Mo4Ti3 in I4/mmm, #139, under biaxial strain of -0.8% in the (001) plane by HSE06 → calculated band gap E_g 0.00 eV
GaZnCuIr in I-4m2, #119, under biaxial strain of +2.4% in the (001) plane by r2SCAN+rVV10 → calculated band gap E_g 0.00 eV
Ti2SnS3Se3 in P3m1, on the lattice of Hf2SnS3Se3 by rev-vdW-DF2 → calculated band gap E_g 0.00 eV
fluorine in R-3m, #166, pressure: 4 GPa by rVV10 (remark: doubtful: two programs disagree under rVV10) → calculated band gap E_g 1.68 eV
In5Ag in I4/mcm, #140, pressure: 3 GPa by HSE12 → calculated band gap E_g 0.00 eV
NbAlSc2O7 in Cm, #8 by HSE12 → calculated band gap E_g 6.23 eV
antiperovskite tetracobalt nitride, +2.25% equibiaxial strain in (001), other strain components zero by GAM → calculated band gap E_g 0.00 eV
Mo2VTi2 in R-3m, #166, pressure: 2 GPa by HSE12s → calculated band gap E_g 0.00 eV